| Compound | System | Method | Remark | Result |
|---|---|---|---|---|
| Ir(111)-(2×2) with 0.25 ML of O in fcc sites | W atom (in Cl5W; bonded to 5 Cl, and to O of the surface) of reacted WCl6 (split into Cl5W (on Ir and O) and Cl (on Ir)), adsorbed at an areal density of 0.98/nm² | r2SCAN ΔSCF on r2SCAN+rVV10 geometries | its lab check passed, but had no case like this; its calibration, in a metal, may not carry over; other products may be lower; less sure for a transition metal in a compound | W 4f7/2 core-level binding energy (CLBE, Fermi-level reference, aligned to one measured peak) 33.27 eV |
| *WHCl₅ → *WCl₅ + *H over W(110) | - | r2SCAN+rVV10//rev-vdW-DF2 | the same calculation in rev-vdW-DF2 missed its lab check; a pose with a barely broken bond is lower; the saddle is mainly another motion than the bond's breaking | forward activation barrier from the adsorbed reactant 0.13 eV |
| gaseous Ir(OH) | name: hydroxoiridium | ωB97X-D3(BJ) | - | Hirshfeld charge q(Ir) 0.12 e; total Hirshfeld charge on the hydroxido ligand -0.12 e; Hirshfeld spin population on the Ir atom 1.84; sum of Hirshfeld spin populations on O and H of the hydroxo ligand 0.16 |
| amorphous Si2N2O with 1.7 NH2, 3.4 OH and 3.4 NH per nm² | reaction N-H* + MoF6 → N-MoF5* + HF, 1.18 nm² cell | rev-vdW-DF2//r2SCAN+rVV10 | not checked against measurements; its edge-sharing tetrahedra may be unusually reactive; one patch of a glass that a learned potential made; other bonds change too; the slab has a lower form | net reaction energy with reactants and products at infinite separation 0.07 eV |